{"compound": "ScAu3Al", "space_group": "C2/m", "method": "r2SCAN", "orbital-resolved DOS at EF for Sc 3d (eV⁻¹ per Sc atom)": 0.42, "orbital-resolved DOS at EF for Au 5d (eV⁻¹ per Au atom)": 0.045, "orbital-resolved DOS at EF for Al 3p (eV⁻¹ per Al atom)": 0.22}
{"compound": "Na2ZnInF8", "space_group": "P2/m", "method": "r2SCAN", "net spin moment [μB per atom]": 0.00}
{"compound": "C22H20N2O8", "space_group": "P-1", "method": "r²SCAN+rVV10", "second-order elastic constant C24 [GPa]": -3.9, "second-order elastic constant C25 [GPa]": 1.7, "second-order elastic constant C26 [GPa]": -4.2, "second-order elastic constant C34 [GPa]": -11.5, "second-order elastic constant C35 [GPa]": -12.1, "second-order elastic constant C36 [GPa]": 2.6}
{"compound": "C12H12CdI2N6", "space_group": "P-1", "method": "r²SCAN+rVV10", "minimum C–H interatomic distance [Å]": 1.08, "minimum C–N interatomic distance [Å]": 1.30, "minimum Cd–N interatomic distance [Å]": 2.43, "minimum Cd–I interatomic distance [Å]": 2.89}
{"compound": "RbBCl4", "space_group": "P-421c", "method": "r²SCAN+rVV10", "valence-band separation Ev1 − Ev2 [eV]": 0.00}
{"compound": "EuPdGa3", "space_group": "Cmcm", "method": "r2SCAN", "principal EFG component Vzz at the Eu site [×10²¹ V/m²]": -4.77, "(Vxx − Vyy)/Vzz at the Eu site": 0.26, "Eu NQCC (absolute value) [MHz]": 104, "highest pure quadrupole resonance frequency of europium [MHz]": 30.8, "principal EFG component Vzz at the Pd site [×10²¹ V/m²]": 4.18, "(Vxx − Vyy)/Vzz at the Pd site": 0.45}
{"compound": "C5H11CoNO7S", "space_group": "P2_1", "method": "r²SCAN+rVV10", "theoretical E_gap [eV]": 1.72}
{"compound": "Sr3Zn2As4", "space_group": "C2/m", "method": "r²SCAN+rVV10", "imaginary part of the interband dielectric function at 0.5 eV": 0.77, "imaginary part of the interband dielectric function at 0.75 eV": 0.60, "imaginary part of the interband dielectric function at 1 eV": 1.0, "imaginary part of the interband dielectric function at 1.25 eV": 1.3, "imaginary part of the interband dielectric function at 1.5 eV": 1.9, "imaginary part of the interband dielectric function at 2 eV": 2.5}